r²SCAN+rVV10//rev-vdW-DF2 predicts that C$_{6}$H$_{6}$* → cyclo[CCHCHCHCHCH]* + H* on the Ir(111) surface (remark: not checked against measurements) has a reaction energy for separately adsorbed reactants and products of 0.47 eV. PBE0-D3(BJ)/SMD//B3LYP-D4 with no outer waters gives the aqueous conversion of [Y(H3SiO4)(H2O)7]²⁺ (dodecahedral, singlet, ligand bound by 1 O, protonated at O ×3) to [Y(H3SiO4)(H2O)6]²⁺ (capped trigonal prismatic, singlet, ligand bound by 1 O, protonated at O ×3) (balanced by liquid water; ligand, in any protonation state: silicate) (remark: not checked against measurements) a standard Gibbs free energy change at 25 °C of 2.5 kJ mol⁻¹. ωB97M-V//ωB97X-D3(BJ) predicts that gaseous GaH2(NH2) (name: amidodihydridogallium) has an energy change of the cation on relaxation from the neutral geometry of -0.59 eV. ωB97M-V//ωB97X-D3(BJ) predicts that the gas-phase dissociation ClO2F⁺ (in loosely held pieces) → ClOF⁺ + O (remark: not checked against measurements) has an energy of dissociation at 0 K of 1.13 eV. optB88-vdW//r²SCAN+rVV10 predicts that the reaction O-H* + HfI4 → O-HfI3* + HI at a full inhibitor layer of aniline (bound by aniline + OH* → C6H6N* + H2O; 4.2 per nm²) on a-HfO$_{2}$ with an OH site density of 6.7 sites/nm² (1.19 nm² cell) (remark: not checked against measurements; a higher saddle may lie on the way; one patch of a glass that a learned potential made) has an E$_{TS}$ − E(separated reactants) of 2.10 eV, a reaction barrier from the adsorbed state of 2.83 eV and a change in transition-state energy due to the inhibitor (inhibited − uninhibited, most favorable site on each) of 4.07 eV. r²SCAN predicts that Ni segregated at the Σ5 (310)[001] symmetric tilt grain boundary in bcc Mo (most stable interstitial site, one solute atom per 0.78 nm²) (remark: this method missed its lab check) has an E$_{seg}$ relative to a substitutional site in bulk Mo (negative if bound) of -0.70 eV. HSE06-D3(BJ)//r²SCAN+rVV10 predicts that the reaction Te (adatom) + Si (top layer) → Te (top layer) + Si (adatom) (an adatom's exchange into the top layer) on biaxially strained (+3.0%) clean Si(001)-(2×1) (2.51 nm² cell) (remark: not checked against measurements; a bare dimer is flat rather than buckled in some state; its electronic state is in doubt; on this stretched face a flat dimer may be lower) has an activation barrier relative to the start of the reaction pathway of 1.67 eV, a reverse barrier height E$_{b}$,rev of 1.30 eV and a maximum uphill energy along the reaction pathway, from any state to any later one of 1.88 eV. LAK gives D022 TaNi$_{3}$ (r2SCAN structure) an average Fermi velocity of 5.15 ×10⁵ m/s. ωB97M-V/SMD//B3LYP-D4 gives the wet-etch step in which aqueous HF$_{2}$⁻ breaks the Al-O bond of the Al$_{2}$O$_{3}$ cluster model AlF$_{2}$(H$_{2}$O)-OAl(OH)$_{2}$(H$_{2}$O) (3 further explicit waters, etchant at 1 mol/L, a path on which the metal first binds the new group) (remark: this method missed its lab check; includes the metal's uptake of water; the metal may hold too few waters; forms with a further bridge, which can be much lower, were left out) a ΔG$_{RC}$ relative to isolated reactants (T = 25 °C) of -10.5 kJ mol⁻¹, a relative Gibbs energy of TS1 (Al-F formation, 25 °C, separated reactants taken as zero) of 2.3 kJ mol⁻¹, a free energy of intermediate 1 (bond not yet cleaved, new ligand other than water bound to the metal) at 25 °C with respect to the separated reactants of -57.0 kJ mol⁻¹, a free energy of the second transition state (Al–F bond formation and hydrogen transfer) with respect to the isolated reactants at 25 °C of -30.8 kJ mol⁻¹, a Gibbs free energy of the second intermediate (bond intact, new non-water ligand on the metal) relative to the separated reactants at 25 °C of -69.6 kJ mol⁻¹ and a ΔG(TS3, Al–O cleavage) vs. separated reactants at 25 °C of -40.7 kJ mol⁻¹. r²SCAN+rVV10 predicts that wurtzite GaN co-doped with Zn (25% of cation sites) and Zr (25% of cation sites) (stress-free, one quasi-random Ga24Zn12Zr12N48 cell, single domain) (remark: this method missed its lab check) has a piezoelectric modulus d$_{33}$ of 23.7 pm/V, a piezoelectric modulus d$_{31}$ of -8.5 pm/V, a piezoelectric modulus d$_{15}$ of -4.1 pm/V and a thin-film piezoelectric coefficient d33,f along c, substrate-clamped of 13.51 pm/V. B2GP-PLYP-D3(BJ)//ωB97X-D3(BJ) gives the gas-phase dissociation WO2H(OiPr) → W(O)H(OiPr) + O (remark: not checked against measurements) a bond dissociation energy at 0 K of 7.66 eV. HSE gives the B-P pair ($\mathrm{B_{Si}}$–$\mathrm{P_{Si}}$) in β-Si$_{3}$N$_{4}$ (charge +1, spin 1/2, about C1 symmetry, nucleus: P with 4 N at 1.65 to 1.67 Å, part of the defect, 4.1 Å from the atom with the most spin) (remark: the isotropic part lacks core polarization) a ³¹P Fermi contact hyperfine constant of -4.17 MHz and a b(³¹P) (A∥ = a + 2b) of 0.35 MHz. HSE06 ΔSCF on r²SCAN+rVV10 geometries predicts that a C atom (bonded to 3 H and Al; C-Al 2.00 Å; one of 2 alike) of intact adsorbed AlMe3 on InGaZnO$_{4}$ (amorphous, 6.9 surface OH per nm²) (coverage 0.86 per nm²) (remark: not checked against measurements; one small patch, and a learned potential made the glass; the surface is metastable, as it has a lower form; at best metastable, as a reacted form is lower) has a chemical shift of the carbon 1s binding energy relative to carbon bound to 3 H and Al in vapour-phase trimethylaluminium of -1.56 eV. HSE gives the Σ75 (7-51)[11-2] symmetric tilt grain boundary in diamond-cubic Ge (remark: not checked against measurements) a work of separation, W$_{sep}$ of 2.00 J m⁻². r²SCAN with HSE06 band edges predicts that interstitial W in ferroelectric LiTaO3 (space group R3c) (remark: a lower state may be missing; an unsure finite-size correction; the guest may have taken a host atom's site) has a zero-phonon line for hole capture in charge state +5 of 3.07 eV, an E$_{rel}$ (h⁺ capture at q = +5) of 1.15 eV, a mean energy of the phonons coupled to hole capture by a centre of charge +5 of 75 meV, a lower-bound estimate of the Huang–Rhys parameter S for hole trapping in charge state +5 of 15.3, a classical nonradiative hole-trapping barrier (defect charge +5 before capture) of 0.81 eV and a luminescence band width at 300 K for capture of a hole by the defect with charge +5 of 0.73 eV. r²SCAN on r²SCAN+rVV10 geometries gives the adsorbed product of the step WF6 → WF5* + F* on clean W(110) surface (coverage 0.88 per nm²) (remark: the product may have lower forms) a work function with the adsorbate present of 5.74 eV.